orthorhombic CuNb5 [Cmmm, no. 65] was studied in PET-OMat-S (machine-learned potential), where its shear modulus (Hill average) equals 29.97 GPa, its Young's modulus (Hill average) equals 84.62 GPa, its Poisson's ratio (Hill average) equals 0.411, its longitudinal speed of sound in a polycrystal equals 4.883 km/s, its transverse speed of sound in a polycrystal equals 1.893 km/s and its elastic Debye temperature equals 246.3 K.
monoclinic Sn2TiS6 [C2/m, no. 12] was studied in HISS+SOC, where its calculated smallest direct gap equals 1.656 eV.
triclinic TeSe3O [P1, no. 1] (+2% biaxial strain in the (010) plane, other dimensions held) was studied in DFT-HSE06, where its lowest optical phonon at the zone centre (negative if imaginary) equals 29.29 cm⁻¹.
rhombohedral NiSiO3 [R-3, no. 148] (-2.25% uniaxial strain along [0001], other dimensions held) was studied in PBEsol+U, where its calculated band gap equals 3.83 eV.